DFT results

Ge1 Na2 S4 Sr1 (I-42m), uniaxial [001] strain of -3% / PBEsol / E_strained − E_unstrained 3.992 meV per atom / applied uniaxial stress (σ > 0 for tension) -1.733 GPa
Ga1 La1 O4 Sr1 (I4mm), biaxially strained by +1.5% in the (110) plane / PET-OMat-S (machine-learned potential) / E_strained − E_unstrained 4.737 meV per atom / mean biaxial stress (tension positive) 3.575 GPa
ordered In0.25Ga0.75As0.5Sb0.5 (P3m1), biaxially strained by +0.8% in the (0001) plane / PBE / E_strained − E_unstrained 1.184 meV per atom / mean biaxial stress (tension positive) 0.823 GPa
As1 Ga6 P5 (P-4m2), uniaxial [100] strain of -0.5% / PET-MAD-S 1.6 (machine-learned potential) / E_strained − E_unstrained 0.226 meV per atom / applied uniaxial stress (σ > 0 for tension) -0.666 GPa
O3-NaCoO2 (R-3m), -4.5% uniaxial strain along [0001], other dimensions held / PBEsol / E_strained − E_unstrained 14.84 meV per atom / applied uniaxial stress (σ > 0 for tension) -11.28 GPa
wurtzite MgSe (P6_3mc), biaxially strained by +4.5% in the (11-20) plane / PBEsol / E_strained − E_unstrained 22.16 meV per atom / mean biaxial stress (tension positive) 3.198 GPa
Cu6GaBi (P-6m2), +0.5% biaxial strain in the (0001) plane / PET-OMat-S (machine-learned potential) / E_strained − E_unstrained 0.202 meV per atom / mean biaxial stress (tension positive) 0.459 GPa
As2 Ga1 K2 Na1 (Ibam), (001) biaxial strain, ε_∥ = -3%, ε_⊥ = 0 / PET-OMat-S (machine-learned potential) / E_strained − E_unstrained 8.366 meV per atom / mean biaxial stress (tension positive) -1.738 GPa
ordered GaAs0.8Sb0.2 (Imm2), biaxially strained by +1% in the (010) plane / PBEsol / E_strained − E_unstrained 1.847 meV per atom / mean biaxial stress (tension positive) 1.348 GPa
ordered Ge0.1875Si0.8125 (Cm), +2% axial strain along [100] at fixed cross-section / SevenNet-0 (machine-learned potential) / E_strained − E_unstrained 3.616 meV per atom / applied uniaxial stress (σ > 0 for tension) 2.721 GPa
C1 S1 Sc2 (P3m1), biaxially strained by -1.5% in the (0001) plane / PET-OMat-S (machine-learned potential) / E_strained − E_unstrained 3.114 meV per atom / mean biaxial stress (tension positive) -1.679 GPa
Bi1 Sb3 Te6, two-dimensional crystal, isotropic in-plane strain of +1% / PET-OMat-S (machine-learned potential) / E_strained − E_unstrained 1.341 meV per atom / mean in-plane 2D stress (positive = tensile) 0.635 N/m
La2 O7 Ti2 (Cmc2_1), +1.5% shear, axes [001] and [100] / SevenNet-0 (machine-learned potential) / E_strained − E_unstrained 0.819 meV per atom / shear stress component 1.336 GPa
Co6 Ge6 Zr1 (P6/mmm), biaxially strained by +0.8% in the (11-20) plane / PET-OMAD-S (machine-learned potential) / E_strained − E_unstrained 1.905 meV per atom / mean biaxial stress (tension positive) 2.974 GPa
ordered Sc0.25Al0.25Ga0.5N (R3m), biaxially strained by +1.6% in the (0001) plane / vdW-DF / E_strained − E_unstrained 7.736 meV per atom / mean biaxial stress (tension positive) 7.269 GPa
wurtzite Si0.5Ge0.5 (P6_3mc), (0001) biaxial strain, ε_∥ = +4.5%, ε_⊥ = 0 / PET-OMAD-S (machine-learned potential) / E_strained − E_unstrained 45.75 meV per atom / mean biaxial stress (tension positive) 6.926 GPa
Fe2 Mn1 Ni9 (P-3m1), uniaxial [1-100] strain of +1.5% / MEAM (force field) / E_strained − E_unstrained 1.705 meV per atom / applied uniaxial stress (σ > 0 for tension) 3.212 GPa
ordered PtSb0.5As0.5 (P-6m2), biaxially strained by -1% in the (0001) plane / SevenNet-0 (machine-learned potential) / E_strained − E_unstrained 2.025 meV per atom / mean biaxial stress (tension positive) -1.589 GPa
Ba2ZrNbO6 (P4/mmm), -4.5% uniaxial strain along [001] / PET-MAD-S 1.6 (machine-learned potential) / E_strained − E_unstrained 30.35 meV per atom / applied uniaxial stress (σ > 0 for tension) -16.22 GPa
ordered W0.5Mo0.5Se0.75Te1.25 (P3m1), biaxially strained by +1.6% in the (0001) plane / rev-vdW-DF2 / E_strained − E_unstrained 6.144 meV per atom / mean biaxial stress (tension positive) 2.629 GPa
ordered In0.5Al0.5As0.5Sb0.5 (P3m1), biaxially strained by +0.75% in the (10-10) plane / SevenNet-0 (machine-learned potential) / E_strained − E_unstrained 0.776 meV per atom / mean biaxial stress (tension positive) 0.547 GPa
ordered W0.5Mo0.5S1.75Se0.25 (Cm), biaxially strained by -1.2% in the (100) plane / PET-OMat-S+D3(BJ) (machine-learned potential) / E_strained − E_unstrained 4.123 meV per atom / mean biaxial stress (tension positive) -3.195 GPa
Sr2AlTaO6 (P4/mmm), +1.5% biaxial strain in the (110) plane, other dimensions held / PET-OMat-S (machine-learned potential) / E_strained − E_unstrained 6.553 meV per atom / mean biaxial stress (tension positive) 5.445 GPa
InGa2AlO6 (R3), -2.25% uniaxial strain along [1-100], other dimensions held / SevenNet-0 (machine-learned potential) / E_strained − E_unstrained 5.531 meV per atom / applied uniaxial stress (σ > 0 for tension) -7.667 GPa